Simulation summary

According to RPBE on rescaled PBEsol geometries, the step edge parallel to [011] between (100) terraces of cubic Pt (#225) (non-reconstructed (11 -1 1) vicinal slab, 1 ML step height, 15.2 Å terrace width) (remark: rough, as it depends on the slab's thickness; such dipoles came out smaller than the few measured ones) has a dipole moment per step-edge period μ_step (positive for a work function decrease) of 0.047 D.
At the LDA on rescaled PBEsol geometries level, the step along [001] on the (110) surface of Rh (Fm-3m) (unreconstructed, one layer high, from the vicinal (210) surface with terraces 4.0 Å wide) (remark: rough, as it depends on the slab's thickness; such dipoles came out smaller than the few measured ones) shows a dipole moment per step-edge period μ_step (positive for a work function decrease) of -0.005 D.
At the RPBE on rescaled PBEsol geometries level, the step edge parallel to [0001] between (10-10) terraces of hexagonal Co (#194) (vicinal surface: (6-1-50), unreconstructed, step height: one layer, terrace width: 13.5 Å, terrace termination: short d12, edge termination: lowest PBEsol energy, min. CN: 7 (Co)) (remark: such dipoles came out smaller than the few measured ones) shows a dipole moment per step-edge period μ_step (positive for a work function decrease) of 0.173 D.